Computed values

pre-reaction complex for the gas-phase abstraction reaction MoOF4 + SiH3 → MoOF3 + SiH3F, spin doublet by ωB97X-D3(BJ) -> Mo-F distance (bond that the reaction breaks) 1.85 Å, Mo-F Mayer bond order (bond that the reaction breaks) 0.90, Si-F distance (bond that the reaction forms) 3.20 Å, Si-F Mayer bond order (bond that the reaction forms) 0.00
CHCHCHCHCH on the silicon-terminated (021) surface of C49-phase TiSi2 (lattice parameters a < c < b) by optB88-vdW//rev-vdW-DF2 (remark: the same calculation in rev-vdW-DF2 missed its lab check) -> formation energy (against CH4(g) and H2(g)) 5.11 eV
antipolar orthorhombic Pbca HfO2 with a silicon cation fraction of 6.25%, epitaxial constraint: polar phase (111), biaxial strain +3%, orientation of lowest energy for this phase, 1 SQS, Hf30Si2O64 by HSE06 on r2SCAN+rVV10 geometries (remark: not checked against measurements) -> energy relative to the monoclinic film 81.6 meV per formula unit
reaction ZnH⁺(g) → Zn⁺(g) + H(g) by ωB97M-V//ωB97X-D3(BJ) (remark: not checked against measurements) -> dissociation energy at 0 K 2.51 eV